DFT results

* (010) surface of α-MoO3 with 1.5 HF per nm² adsorbed on the clean surface, surface area of 1.29 nm² per cell: HSE06//r2SCAN+rVV10 (remark: the slab may be too thin) shift of the vacuum level from the unmodified surface (against the potential deep in the slab) 0.00 eV
* a rearranged form of amorphous Al2O3 with F, after adsorbing 7.2 HF per nm², 1.11 nm² cell: rev-vdW-DF2//r2SCAN+rVV10 (remark: a rebuilt layer, which a real surface needn't reach; one patch of a glass that a learned potential made) shift of the vacuum level from the unmodified surface (against the potential deep in the slab) -0.21 eV
* hydroxylated monoclinic ZrO2(-111), with 4.5 bridging OH per nm², after replacing 3.0 OH per nm² by Cl, 1.33 nm² cell: r2SCAN+rVV10 shift of the vacuum level from the unmodified surface (against the potential deep in the slab) 1.06 eV
* AlN(0001) after 8.0 HF per nm² adsorb on a surface having three Al–NH2 and one Al–NH3 per four top-layer Al atoms, surface area of 1.00 nm² per cell: r2SCAN+rVV10 (remark: the polar slab has an unscreened field) shift of the vacuum level from the unmodified surface (against the potential deep in the slab) 0.83 eV
* (111) surface of cubic bixbyite In2O3, initially clean, after substitution of 2 Br for each of 1.7 O atoms per nm², surface area of 1.78 nm² per cell: HSE06//r2SCAN+rVV10 shift of the vacuum level from the unmodified surface (against the potential deep in the slab) 0.56 eV
* Si(111), with one Cl on each top Si atom, after adsorbing 3.5 Cl per nm², 1.15 nm² cell: r2SCAN+rVV10 (remark: a rebuilt layer, which a real surface needn't reach; this method missed its lab check on level shifts) shift of the vacuum level from the unmodified surface (against the potential deep in the slab) 0.22 eV
* β-Si3N4(10-10) after adsorption of 13.6 chlorine atoms per nm² on the clean surface, surface area of 1.32 nm² per cell: RPBE//r2SCAN+rVV10 (remark: a rebuilt layer, which a real surface needn't reach) shift of the vacuum level from the unmodified surface (against the potential deep in the slab) 0.23 eV
* Br-covered Ge(100) at 1.6 Br atoms/nm², starting from the clean p(2×2) buckled-dimer surface, surface area of 1.28 nm² per cell: RPBE//r2SCAN+rVV10 (remark: r2SCAN+rVV10 missed its lab check on level shifts) shift of the vacuum level from the unmodified surface (against the potential deep in the slab) 0.47 eV
* amorphous HfO2 with an initial OH density of 6.7 × 10¹⁴ cm⁻², after adsorbing 3.3 × 10¹⁴ HF cm⁻², surface area of 1.20 nm² per cell: rev-vdW-DF2//r2SCAN+rVV10 (remark: a rebuilt layer, which a real surface needn't reach; one patch of a glass that a learned potential made) shift of the vacuum level from the unmodified surface (against the potential deep in the slab) 0.47 eV
* OH-terminated a-SiO2 with 0.7 HF/nm² adsorbed (rearranged structure), surface area of 1.45 nm² per cell: HSE06//r2SCAN+rVV10 (remark: a rebuilt layer, which a real surface needn't reach; one patch of a glass that a learned potential made) shift of the vacuum level from the unmodified surface (against the potential deep in the slab) 0.36 eV
* fluorinated wurtzite ZnO(0001) (5.6 bridging F/nm²) after adsorption of 0.9 HF/nm², surface area of 1.08 nm² per cell: RPBE//r2SCAN+rVV10 (remark: a rebuilt layer, which a real surface needn't reach; the polar slab has an unscreened field) shift of the vacuum level from the unmodified surface (against the potential deep in the slab) -0.24 eV
* GaN(0001), with OH on three in four of the top Ga atoms and H2O on the rest, after adsorbing 3.8 HF per nm², 1.05 nm² cell: HSE06//r2SCAN+rVV10 (remark: a rebuilt layer, which a real surface needn't reach; the polar slab has an unscreened field; the starting surface has a lower form) shift of the vacuum level from the unmodified surface (against the potential deep in the slab) 0.69 eV
* fluorinated rutile-type SnO2(110) bearing 4.7 terminal and 4.7 bridging F per nm², following O-to-F exchange of 4.7 O/nm² (2 F per O), surface area of 1.29 nm² per cell: r2SCAN+rVV10 (remark: a rebuilt layer, which a real surface needn't reach; sensitive to the slab's thickness) shift of the vacuum level from the unmodified surface (against the potential deep in the slab) 0.69 eV
* monolayer MoS2 with 1.4 H per nm² adsorbed, surface area of 1.40 nm² per cell: r2SCAN+rVV10 shift of the vacuum level from the unmodified surface (against the potential deep in the slab) -0.33 eV
* reconstructed clean β-Ga2O3(010) surface after adsorption of 2.9 H/nm², surface area of 1.37 nm² per cell: HSE06//r2SCAN+rVV10 (remark: a rebuilt layer, which a real surface needn't reach) shift of the vacuum level from the unmodified surface (against the potential deep in the slab) -0.90 eV
* 2×1-reconstructed Si0.5Ge0.5(100) surface, one H per dimer atom, after 0.8 H per square nanometre are replaced by Br, surface area of 1.23 nm² per cell: r2SCAN+rVV10 (remark: one random arrangement of the alloy; this method missed its lab check on level shifts) shift of the vacuum level from the unmodified surface (against the potential deep in the slab) 0.19 eV